DFT results

Cu$_{2}$GeS$_{3}$ (Imm2, No. 44), DFT-r2SCAN optimised structure, a$_{0}$ < c$_{0}$ < b$_{0}$ by PBEsol + Boltzmann transport with a constant mean free path (remark: the same calculation in r2SCAN missed its lab check; its Fermi surface is small, so slight doping could change this greatly; it has a gap, or nearly one, in some functional, so may be no metal; so anisotropic that a polycrystal's value can lie far from the mean) → effective carrier density derived from the magnitude of the averaged Hall coefficient at 295 K 0.0674 ×10²² cm⁻³, Hall mobility at 295 K divided by the mean free path in nm 4.83 cm²/Vs
alpha-Al$_{2}$O$_{3}$ (R$\bar{3}$c, No. 167), vacancy on the O sublattice, global-minimum configuration found for each charge state by HSE06 (remark: not checked against measurements) → defect relaxation volume for q = 0 -1.1 Å3, slope of the defect formation energy versus biaxial strain in the (001) plane (tensile positive) for charge state 0 28 meV/%, dE_f/dε for uniaxial stress ∥ [100] (ε > 0 in tension, q = 0, min. over orientations) -7 meV/%, dE_f/dε for uniaxial stress ∥ [100] (ε > 0 in tension, q = 0, max. over orientations) 18 meV/%
non-crystalline SiO$_{2}$ with 4.1 surface OH groups per square nanometer, reaction O-H* + Ru(EtCp)2 → O-Ru(EtCp)* + EtCpH (Ru(EtCp)2 = bis(ethylcyclopentadienyl)ruthenium) at a full inhibitor layer of methanesulfonic acid (bound by MeSO3H + OH* → CH3SO3* + H2O; 3.4 per nm²), less one molecule per cell,, cell footprint 1.45 nm² by rev-vdW-DF2//r²SCAN+rVV10 (remark: not checked against measurements; from a constrained structure, not a true saddle; one patch of a glass that a learned potential made; the slab has a lower form) → transition-state energy relative to the separated reactants 2.10 eV, activation barrier from the adsorbed state 2.89 eV
tausonite (SrTiO$_{3}$), interstitial Co atom by r²SCAN with HSE06 band edges (remark: a lower state may be missing; less sure for a partly filled d or f shell; the host's gap is unsure) → ε(4+/3+) − E$_{v}$ 0.87 eV, E$_{c}$ − ε(4+/3+) 2.46 eV, ε(3+/2+) − E$_{v}$ 1.44 eV, E$_{c}$ − ε(3+/2+) 1.89 eV, ε(2+/+) − E$_{v}$ 2.66 eV, E$_{c}$ − ε(2+/+) 0.67 eV
elementary step *Al(CH$_{3}$)$_{3}$ + *WF$_{6}$ → *Al(CH$_{3}$)$_{3}$F + *WF$_{5}$ on the W(110) surface by harmonic transition-state theory on rev-vdW-DF2 (remark: this method missed its lab check on barriers; a pose with a barely broken bond is lower; no saddle, as the path falls straight to the products; further bonds break past the saddle) → log10 of the reverse rate coefficient in s⁻¹ per surface site at 300 °C, for unit coverages of the reacting species -1.7
gaseous GaMe(tBu), name: (tert-butyl)(methyl)gallium by ωB97M-V//ωB97X-D3(BJ) → E(cation//cation) − E(cation//neutral) -1.01 eV, anion relaxation energy (E$_{relaxed}$ − E$_{neutral}$ geometry) -0.34 eV
cubic Y$_{2}$O$_{3}$ (Ia$\bar{3}$, No. 206), vacancy on the O sublattice, spin magnetic moments of 0 and 1 μB in charge states 0 and -1, respectively by HISS (remark: the host also self-traps holes; such values missed their lab check) → emission bandwidth at 0 K for hole capture by a center of charge -1 0.48 eV
clean Ru(0001) surface, reaction [C2H3O2]* + HfI4 → I* + [C2H3O2]HfI3* at a full inhibitor layer of acetic acid (bound by AcOH → C2H3O2* + ½ H2; 7.6 per nm²), cell footprint 1.57 nm² by rev-vdW-DF2//r²SCAN+rVV10 (remark: not checked against measurements) → transition-state energy relative to the separated reactants 1.50 eV, activation barrier from the adsorbed state 1.92 eV